Calculated properties

Neutral Se_Pb (next to 5 S and 1 Se) in Pb2SSe (No. 129) (32-atom cell, from the pure elements) was studied in rMS-RPBEl (remark: doubtful: it includes the strain energy of another functional's geometry), where its formation energy equals 2.8 eV.
Within r2SCAN, a neutral Fe vacancy in Ta4FeP (P4/mcc) (24-atom cell, from the pure elements) is found to have a formation energy of 2.2 eV.
Neutral V_Fe in Fe3RhZr2 (No. 194) (36-atom cell, from the pure elements) was studied in MACE-MPA-0 (machine-learned potential), where its formation energy equals 2.2 eV.
Neutral O_i in BiFeO4 (No. 65) (24-atom cell, from the pure elements) was studied in HSE06 (remark: doubtful: it includes the strain energy of another functional's geometry), where its formation energy equals 4.3 eV.
Neutral Bi_In in BiIn2Mg (No. 123) (32-atom cell, from the pure elements) was studied in HSE06 (remark: doubtful: it includes the strain energy of another functional's geometry), where its formation energy equals 0.2 eV.
Within TM, neutral V_Zn (site 3 of 3) in GaSn3Sr2Zn4 (No. 115) (30-atom cell, from the pure elements) (remark: doubtful: it includes the strain energy of another functional's geometry) is found to have a formation energy of 0.5 eV.
Within HSE06, neutral V_Nb (site 2 of 6) in Nb14PtRu (No. 65) (32-atom cell, from the pure elements) (remark: doubtful: it includes the strain energy of another functional's geometry) is found to have a formation energy of 3.3 eV.
Neutral V_Ti in NbTiZn2 (No. 123) (32-atom cell, from the pure elements) was studied in r2SCAN, where its formation energy equals 2.7 eV.
Neutral V_Al in AlRh7 (No. 225) (32-atom cell, Al-rich) was studied in PET-MAD-S 1.6 (machine-learned potential), where its formation energy equals 3.8 eV.
Neutral V_Fe in AuFe2Hf5 (No. 140) (32-atom cell, from the pure elements) was studied in HSE06 (remark: doubtful: it includes the strain energy of another functional's geometry), where its formation energy equals 0.0 eV.
Neutral C_i in CrPd6V (No. 123) (32-atom cell, from the pure elements) was studied in PBEsol, where its formation energy equals 1.1 eV.
Neutral Sb_Te (site 1 of 3) in Sb2SeTe2 (No. 2) (30-atom cell, from the pure elements) was studied in PBEsol (remark: doubtful: it includes the strain energy of another functional's geometry), where its formation energy equals 0.8 eV.